With r2SCAN, we obtain for orthorhombic Ba2 Ni3 S5 (Cmmm) (remark: without LO-TO splitting) a highest zone-center phonon frequency of 377 cm-1.

Calculations on orthorhombic Mo5 Ta1 (Cmmm) (under an applied pressure of 15 GPa) with PET-OMat-S (machine-learned potential) (remark: without LO-TO splitting) yield a highest zone-center phonon frequency of 280 cm-1.

With PBEsol, we obtain for trigonal Al1 C2 Nb2 Ti1 (P3m1) (remark: without LO-TO splitting) a highest zone-center phonon frequency of 662 cm-1.

With r2SCAN, we obtain for YIr2Zn (R3m) (remark: without LO-TO splitting) a highest zone-center phonon frequency of 220 cm-1.

With r2SCAN, we obtain for CsPt2Se3 (R-3m) (remark: without LO-TO splitting) a highest zone-center phonon frequency of 225 cm-1.

With SevenNet-0 (machine-learned potential), we obtain for monoclinic Al3 In1 P2 Sb2 (Cm) (+1.5% [010]/[001] shear strain) (remark: without LO-TO splitting) a highest zone-center phonon frequency of 366 cm-1.

With SOGGA11, we obtain for L10 MnNi (P4/mmm) (remark: without LO-TO splitting) a highest zone-center phonon frequency of 234 cm-1.

Calculations on trigonal Mg1 O6 Se1 Sn1 (P312) with SevenNet-0+D3(BJ) (machine-learned potential) (remark: without LO-TO splitting) yield a highest zone-center phonon frequency of 640 cm-1.